{"compound": "PuBr3", "space_group": "C2/m", "method": "r2SCAN+rVV10", "volume [Å³/atom]": 30}